Simulation summary

β-Si$_3$N$_4$(0001) (NH$_2$: 6.0 nm⁻², NH: 6.0 nm⁻²), band of the bend of NH bonded to two Si (one mode per cell) at the reacting site after the step N-HfCl3* + N2H4 → N-HfCl2(NHNH2)* + HCl (earlier: HfCl4 binds at N-H and loses Cl as HCl), 1.5 nm² per periodic cell by DFT-PBEsol (remark: such values missed their lab check in r2SCAN+rVV10; the product may have lower forms) → harmonic frequency 1126 cm-1
OH-terminated α-cristobalite SiO$_2$(101) with 4.9 single Si-OH groups per nm², band of the torsion of OH bonded to Hf (mixed with the skeletal bend at Hf bonded to Cl and four O; the lower in wavenumber of 2 such; one mode per cell) at the reacting site before the step O-HfCl(OH)2* + H2O → O-Hf(OH)3* + HCl (earlier: HfCl4 binds at O-H and loses Cl as HCl, then H2O replaces the grafted group's Cl with OH, releasing HCl (twice)), 1.6 nm² per periodic cell by DFT-PBEsol (remark: such values missed their lab check in r2SCAN+rVV10; less sure, as it couples to atoms that were held) → harmonic frequency 317 cm-1
monoclinic HfO$_2$, Nb atom occupying a Hf lattice site adjacent to a Si atom occupying a Hf lattice site, charge 0, C1 symmetry, local vibrational mode: the 2nd highest of 2, mainly a stretch of O-Si by PBEsol at r²SCAN's lattice (remark: its lab check passed, but had no case like this; may lie within the host's longitudinal optical band) → harmonic vibrational frequency 833 cm-1
hydroxylated hexagonal La$_2$O$_3$(0001) surface with 10.0 OH/nm², band of the bend of OH bonded to three La (the lower in wavenumber of 2 such; one mode per cell) at the reacting site before the step O-H* + SiMe3(NMe2) → O-SiMe3* + HNMe2, 1.2 nm² per periodic cell by rev-vdW-DF2 (remark: such values missed their lab check in r2SCAN+rVV10; one of several forms of this termination) → harmonic frequency 384 cm-1
GaN, N self-interstitial adjacent to the N self-interstitial, charge +1, C1 symmetry, local vibrational mode: the 2nd highest of 7, shared by the defect's N and N by DFT-r2SCAN → harmonic vibrational frequency 1192 cm-1, harmonic wavenumber ν̃ with both of the defect's nitrogen-14 atoms replaced by nitrogen-15 1160 cm-1, harmonic wavenumber ν̃ with one nitrogen-14 atom 1.40 Å from the defect's nitrogen replaced by nitrogen-15 1185 cm-1
otherwise H-terminated Si(110), band of the Ge-Cl stretch of Cl bonded to Ge (one mode per cell) at the reacting site before the step Cl* + H* → HCl(g) (at two top atoms that face each other across a trough (Ge-Cl and Ge-H)), 1.3 nm² per periodic cell by rev-vdW-DF2 → harmonic frequency 350 cm-1
alpha-Al$_2$O$_3$ (space group R$\bar{3}$c), Ga atom occupying an Al lattice site adjacent to a N atom occupying an O lattice site, charge +4, C1 symmetry, local vibrational mode: the 2nd highest of 2, an asymmetric O-N-O stretch by RPBE at r²SCAN's lattice (remark: its lab check passed, but had no case like this) → harmonic vibrational frequency 900 cm-1
cubic Y2O3 (space group Ia-3), N on O's site next to N on O's site, charge +1, C2 symmetry, local vibrational mode: the only one, mainly a stretch of N-N by RPBE at r²SCAN's lattice (remark: its lab check passed, but had no case like this) → harmonic vibrational frequency 1050 cm-1